Simulation summary

With r2SCAN on HSE06 geometries, we obtain for P$_\text{Si}$–Mg$_\text{Si}$ in beta-Si$_{3}$N$_{4}$ (charge +1, spin 1, about C1 symmetry, nucleus: Si with 4 N at 1.71 to 1.74 Å, 1.74 Å from the atom with the most spin) (remark: the isotropic part lacks core polarization) an isotropic ²⁹Si hyperfine coupling a of 13.8 MHz and an axial ²⁹Si hyperfine coupling b (A∥ = a + 2b) of 0.15 MHz.

Calculations on a missing Si atom paired with vanadium replacing Si in 4H-SiC (4H polytype, charge -1, spin 1, on the hexagonal site of Si and the quasi-cubic site of Si, about Cs symmetry, nucleus: Si with 4 C at 1.84 to 1.90 Å, 1.84 Å from the atom with the most spin) with HSE06 (remark: the isotropic part lacks core polarization) yield an isotropic ²⁹Si hyperfine coupling a of 13.7 MHz and an axial ²⁹Si hyperfine coupling b (A∥ = a + 2b) of 0.17 MHz.

With PBEsol on HSE06 geometries, we obtain for v$_\text{O}$–Y$_\text{Hf}$ in zircon-type HfSiO$_{4}$ (charge 0, spin 1/2, about Cs symmetry, nucleus: Si with 3 O at 1.61 to 1.62 Å, with the most spin) (remark: this charge is never the stable one; the isotropic part lacks core polarization) an isotropic ²⁹Si hyperfine coupling a of -522 MHz and an axial ²⁹Si hyperfine coupling b (A∥ = a + 2b) of -39.7 MHz.

Calculations on Ga on Si's site next to S on Si's site in diamond cubic Si (Fd-3m) (charge 0, spin 1/2, about C3v symmetry, nucleus: Si with 4 Si at 2.36 to 2.37 Å, 5.88 Å from the atom with the most spin, mean of 6 alike) with PBEsol on HSE06 geometries (remark: probably depends on the cell's size; the isotropic part lacks core polarization) yield an isotropic ²⁹Si hyperfine coupling a of -19.5 MHz and an axial ²⁹Si hyperfine coupling b (A∥ = a + 2b) of -0.43 MHz.